First-principles data

Compound, Case, Method, Remark, Ea for diffusion [eV]
added carbon atom in amorphous Ru72B28, "averaged over structural models, ZPE neglected", PBEsol on rescaled r²SCAN geometries, "not checked against measurements; a site's energy may be too low, if the glass itself settled; a most stable site has a host atom moved to another place, and a lower one may have been missed; for H in metallic glasses such barriers are mostly above the measured ones; a learned potential made the glass", 1.75